Computed values

Within HSE06, the (110) face of intermetallic Ba2MgBi2 [Cmc21] (14.4 Å slab) is found to have a surface energy of 0.6 J/m². Within HSE12s, the (110) face of intermetallic ScAgZn2 [Fm-3m] (9.0 Å slab) (remark: doubtful: it includes the strain energy of another functional's geometry) is found to have a surface energy of 1.1 J/m². The (100) surface of SrMgSn [Pnma] (12.1 Å film) was studied in PBEsol, where its surface energy equals 1.0 J/m². Within SG4, the (010) face of intermetallic Ba2SrPd [Immm] (12.1 Å slab) (remark: doubtful: it includes the strain energy of another functional's geometry) is found to have a surface energy of 0.4 J/m². Within r2SCAN, the (010) face of intermetallic TiCo [Pnma] (6.1 Å slab) is found to have a surface energy of 2.5 J/m². Within r²SCAN+D3(BJ)-ATM, the (100) surface of BiSO [I4/mmm] (5.9 Å film) is found to have a surface energy of 0.9 J/m². The (110) face of intermetallic Pd4NiAl5 [P4/mmm] (8.5 Å slab) was studied in HSE06 (remark: doubtful: it includes the strain energy of another functional's geometry), where its surface energy equals 1.4 J/m². The (11-20) surface of InBiSe2 [R3m] (4.2 Å film) was studied in optB86b-vdW (remark: doubtful: it includes the strain energy of another functional's geometry), where its surface energy equals 0.4 J/m². The (110) face of intermetallic Sc2Cu2Sn [Cmmm] (11.8 Å slab) was studied in LDA (remark: doubtful: it includes the strain energy of another functional's geometry), where its surface energy equals 1.6 J/m². Within HSE06, the (10-10) surface of HfMoSi [P-62m] (12.1 Å film) (remark: doubtful: it includes the strain energy of another functional's geometry) is found to have a surface energy of 2.5 J/m². The (11-20) face of intermetallic TiCuAl [P-6m2] (4.2 Å slab) was studied in HSE06 (remark: doubtful: it includes the strain energy of another functional's geometry), where its surface energy equals 1.9 J/m². The (101) face of LaRhPF [P4/nmm] (10.7 Å slab) was studied in HSE06 (remark: doubtful: it includes the strain energy of another functional's geometry), where its surface energy equals 1.0 J/m². The (11-20) face of Ba2PI [R-3m] (7.0 Å slab) was studied in MACE-MPA-0 (machine-learned potential), where its surface energy equals 0.5 J/m². The (110) surface of VMo4Ir5 [P4/mmm] (7.7 Å film) was studied in HSE06 (remark: doubtful: it includes the strain energy of another functional's geometry), where its surface energy equals 3.5 J/m². Within LAK, the (110) face of sodium lithium rhodium hydride Na2LiRhH6 [Fm-3m] (7.6 Å slab) (remark: doubtful: it includes the strain energy of another functional's geometry) is found to have a surface energy of 0.6 J/m². Within LDA, the (100) face of Sc3SeS2 [Immm] (3.7 Å slab) (remark: doubtful: it includes the strain energy of another functional's geometry) is found to have a surface energy of 1.2 J/m². The (110) face of CsCl-type KF (9.0 Å slab) was studied in HSE06, where its surface energy equals 0.3 J/m². The (110) face of ordered Sr0.5Ca0.5Ag [P4/mmm] (5.3 Å slab) was studied in LDA (remark: doubtful: it includes the strain energy of another functional's geometry), where its surface energy equals 0.8 J/m². Within HSE06, the (100) surface of Ba2Ag3Se2S2 [I4/mmm] (4.8 Å film) (remark: doubtful: it includes the strain energy of another functional's geometry) is found to have a surface energy of 0.4 J/m². The (10-10) face of intermetallic Zr2Ga [P63/mmc] (8.3 Å slab) was studied in r²SCAN+D3(BJ), where its surface energy equals 2.3 J/m². The (11-20) face of barium lanthanum palladium phosphide BaLaPd2P2 [P-3m1] (8.4 Å slab) was studied in r²SCAN+SOC (remark: doubtful: it includes the strain energy of another functional's geometry), where its surface energy equals 1.1 J/m². Within r2SCAN, the (100) face of intermetallic W5Ag [Cmmm] (9.1 Å slab) is found to have a surface energy of 2.8 J/m². Within r²SCAN+rVV10, the (110) face of intermetallic TiAg2Al [P4/mmm] (6.3 Å slab) (remark: doubtful: it includes the strain energy of another functional's geometry) is found to have a surface energy of 1.5 J/m². The (010) face of barium gallium tin arsenide Ba2GaSnAs [P21/m] (6.9 Å slab) was studied in WC (remark: doubtful: it includes the strain energy of another functional's geometry), where its surface energy equals 0.7 J/m². Within PBEsol, the (110) face of ruthenium rhodium aluminum silicide RuRhAlSi [F-43m] (8.3 Å slab) is found to have a surface energy of 1.8 J/m². The (001) face of intermetallic Y3Cu2Zn4 [C2/m] (7.6 Å slab) was studied in MACE-MPA-0 (machine-learned potential), where its surface energy equals 0.9 J/m². Within rVV10, the (110) face of tungsten oxide WO2 [Fm-3m] (8.6 Å slab) (remark: doubtful: it includes the strain energy of another functional's geometry) is found to have a surface energy of 1.4 J/m². The (10-10) face of yttrium scandium nitride YScN2 [R-3m] (6.7 Å slab) was studied in PBEsol, where its surface energy equals 2.9 J/m². The (110) face of tantalum molybdenum nitride TaMoN [P4/nmm] (10.8 Å slab) was studied in r²SCAN+SOC, where its surface energy equals 2.5 J/m². Within rMS-RPBEl, the (11-20) face of intermetallic BaSrPtZn [R3m] (8.9 Å slab) (remark: doubtful: it includes the strain energy of another functional's geometry) is found to have a surface energy of 0.5 J/m². Within LDA, the (100) face of intermetallic Ta2Al3 [Fdd2] (4.6 Å slab) (remark: doubtful: it includes the strain energy of another functional's geometry) is found to have a surface energy of 1.9 J/m². The (001) face of intermetallic Au4Ag3Sn2 [C2/m] (17.1 Å slab) was studied in HSE06 (remark: doubtful: it includes the strain energy of another functional's geometry), where its surface energy equals 0.8 J/m².